Simulation summary

## C8H6Br2O2 in P21/c
r²SCAN+rVV10 shifted to the HSE06 gap results
RI at 589 nm (almost normal to the bc plane): 1.73
refractive index along the b axis at 589 nm: 1.94
refractive index at 589 nm at 3° to the c axis: 1.98